Computed values

According to PBEsol ΔSCF on r2SCAN+rVV10 geometries, a Ti atom (in C11H19O2Ti; bonded to 2 O and 5 C, and to O of the surface) of the adsorbed product of the step O-Ti(C5Me5)(OMe)2* + H2O → O-Ti(C5Me5)(OH)(OMe)* + MeOH (earlier: Ti(C5Me5)(OMe)3 binds at O-H and loses OMe as MeOH) on hydroxyl-covered anatase TiO$_2$(001) with a terminal OH density of 4.7 × 10¹⁴ cm⁻² (coverage 0.78 per nm²) (remark: its lab check passed, but had no case like this; the real surface's full reconstruction is left out; its calibration, in a metal, may not carry over; the product may have lower forms; less sure for a transition metal in a compound) has a Ti 2p3/2 core-level binding energy (CLBE, from the surface's pre-adsorption vacuum level, aligned to one measured peak) of 462.15 eV.